DFT results

## a 5-atom Ir cluster on Mo(110), lowest form found, unreacted with the surface
RPBE results
remark: the same calculation in r2SCAN+rVV10 missed its lab check
binding energy per atom against isolated adatoms (positive if bound): 0.16 eV
energy to detach one atom as an isolated adatom: 0.32 eV
energy per atom relative to the bulk metal: -0.32 eV
binding energy per atom against free atoms (positive if bound): 6.85 eV
energy to split into adsorbed clusters of 3 and 2 atoms: 0.63 eV